Calculated properties

| compound | system | method | remark | AIE [eV] |
|---|---|---|---|---|
| gaseous GaMe | name: methylgallium | ωB97M-V//ωB97X-D3(BJ) | not checked against measurements | 7.82 |